SrInClBr2 (space group #11) was studied in evGW@r²SCAN, where its computed band gap equals 5.30 eV.
Within DFT-LDA, NiAuAgIn2 (space group P3m1) is found to have a computed band gap of 0.00 eV.
Ta2CoAl3 (space group #166) was studied in SevenNet-l3i5 (machine-learned potential), where its elastic constant C44 equals 76.46 GPa, its Poisson's ratio (Hill average) equals 0.303, its longitudinal speed of sound in a polycrystal equals 5.359 km/s, its transverse speed of sound in a polycrystal equals 2.848 km/s and its elastic Debye temperature equals 386.7 K.
Within TASK, Na2LiRhH6 (space group P-3m1) (+0.8% biaxial strain in the (0001) plane) is found to have a computed band gap of 4.30 eV.
SrIn2I4 (space group C2/m) was studied in rVV10, where its transverse speed of sound in a polycrystal equals 1.042 km/s and its elastic Debye temperature equals 99.87 K.
SrCr2C2 (space group #139) was studied in HSE06 hybrid DFT, where its bulk modulus equals 92 GPa.
Within r2SCAN meta-GGA, Zn2Sb2O7 (space group C2/m) is found to have a bulk modulus of 79 GPa.
Within WC, Na3AuS2 (space group #167) is found to have a formation energy of -0.92 eV/atom.